First-principles data

formula; system; theory; remark; result
fluorinated monoclinic HfO2(-111), with 18.3 F per nm²; "C atom (bonded to 2 H, O and C; C-O 1.46 Å, C-C 1.50 Å) of intact adsorbed Si(OEt)4, coverage 0.76 per nm²"; HSE06 ΔSCF on r2SCAN+rVV10 geometries; "not checked against measurements; the surface is metastable, as it has a lower form; a bond of the surface opens"; C 1s binding energy shift relative to the C bonded to 2 H, O and C in Si(OEt)4 vapor 0.93 eV
amorphous SiO2 terminated with 2.1 OSiMe3 and 2.1 OH per nm²; "C atom (in C11H20O2; bonded to H and 2 C) of reacted 2,2,6,6-tetramethyl-3,5-heptanedione (enol) (turned into C12H23O2 (with CH3 from the slab, on Si)), at a coverage of 0.69/nm²"; r2SCAN ΔSCF on r2SCAN+rVV10 geometries; "not checked against measurements; one small patch, and a learned potential made the glass; the surface is metastable, as it has a lower form; other products may be lower"; "core-level C 1s binding-energy shift (relative to C bonded to H and 2 C in gaseous Hthd) -1.32 eV; initial-state part of the C 1s shift (relative to C bonded to H and 2 C in gaseous Hthd) -0.57 eV; final-state (screening) part of the C 1s shift (relative to C bonded to H and 2 C in gaseous Hthd) -0.75 eV"